According to PET-OMAD-S (machine-learned potential), Cd3PbSe4 in No. 221 (remark: doubtful: the cell and its end members may not have kept one structure) has an excess enthalpy over a mechanical mixture of Fm-3m PbSe and Fm-3m CdSe of 37.82 meV atom⁻¹.